Computed values

surface reaction BF_ads + H_ads → HF_ads + B_ads on Rh(211) by rev-vdW-DF2 => B-F distance in the transition state (breaking bond) 1.77 Å, F-H distance in the transition state (forming bond) 1.02 Å, magnitude of the transition state's imaginary frequency (rigid slab) 217 cm-1, net Bader charge on the adsorbate in the transition state 0.32 e, zero-point correction to the forward barrier -0.01 eV